First-principles data

## orthorhombic AuNb₂Ta (space group Ama2, no. 40)
DFT-r2SCAN results
calculated band gap: 0.00 eV